Calculated properties

formula	space group	system	functional	remark	result
α-cristobalite SiO₂(101) with 4.9 single Si-OH groups per nm²	-	reaction O-SiHMe(OEt)* + O3 → O-SiH(OEt)(OOOMe)* (oxidant's insertion; following O-H* + SiHMe(OEt)2 → O-SiHMe(OEt)* + EtOH; the grafted Si is bonded to one O of the surface), 1.63 nm² surface cell	ωB97M-V//r2SCAN+rVV10	not checked against measurements	adsorption energy prior to reaction, negative for binding -0.25 eV; ΔE_rxn from the separated reactants to the product -3.13 eV; ΔE_rxn from the separated reactants to the product, at the most favourable site found -3.21 eV
monoclinic HfO2	P21/c	C on O's site next to In on Hf's site, in its lowest form at each charge	HSE	not checked against measurements	defect relaxation volume for q = 0 7.2 Å³